Simulation summary

- Si(SiH3)3-Br + OH⁻ (Si-Br cleavage in water, cluster model of halogen-etched Si), 6 more waters included explicitly, 1 mol dm⁻³ etchant, proceeds directly with no adduct: ωB97M-V/SMD//B3LYP-D4 (remark: this method missed its lab check) reactant-complex free energy at 25 °C, referenced to the free reactants 26.3 kJ/mol, product-complex free energy at 25 °C, referenced to the free reactants -84.4 kJ/mol